AlN in #216 | DFT-LDA (remark: doubtful) | directionally averaged hole effective mass (harmonic mean) 0.666 mₑ
Zr3Co2Ga3 in #189, +2.25% shear strain between [1-100] and [0001] | optPBE-vdW | average DOS within approximately ±0.2 eV of the Fermi level 0.580 states/eV per atom
BaAu2Ge in #194 | SevenNet-l3i5 (machine-learned potential) | frequency of the lowest Γ-point optical mode (negative values denote imaginary frequencies) 28.77 cm-1
Nb4W5 in #139, +1.2% uniaxial strain along [110] | r2SCAN meta-GGA | V/N 16.7 Å^3/atom